harmonic free energies on r2SCAN+rVV10//rev-vdW-DF2 predicts that NO on Pt(111) (1.29 nm² surface supercell) (remark: rough, and ignores reactions) has an equilibrium coverage (200 °C, under 10 Pa of NO) of 9.3 per nm², an equilibrium coverage (300 °C, under 10 Pa of NO) of 4.7 per nm² and an equilibrium coverage (400 °C, under 10 Pa of NO) of 4.7 per nm².